Simulation summary

When MnP-type IrSi [#62] (wavelength: 633, thickness: 10) is calculated with r2SCAN, for the best-conducting or the mean polarisation (remark: above a zero of ε1 at 1.56 eV that is too damped to count), the energy of the lowest plasmon for the best-conducting or the mean polarisation is 23.51 eV.